DFT results

When the (110) facet of Hf3 Ni2 Ta1 in Fmm2 (6.6 Å film) is calculated with BEEF-vdW, the work function is 4.02 eV.
When a two-dimensional crystal of Ag1 Nb1 S4 Ta1 in P3m1 (1 layer) is calculated with r²SCAN+D3(BJ)-ATM, the formation energy is -1.08 eV per atom.
When a Sn-for-Bi substitution (Sn_{Bi}) in Bi1 Mg2 O6 Sc1 in R3 (1 in 4) is calculated with mBEEF (remark: doubtful: it includes the strain energy of another functional's geometry), the substitution energy is -0.63 eV.
When a N-for-O substitution (N_{O}) (site 3 of 3) in Cu1 O3 Ti1 in P-1 (1 in 18) is calculated with r2SCAN meta-GGA, the unit-cell edge length a is 4.867 Å, the b is 5.126 Å, the cell length c is 5.230 Å, the mean dopant–neighbour distance over the 3 closest atoms is 1.893 Å and the lattice volume change on a per-atom basis is 0.500 %.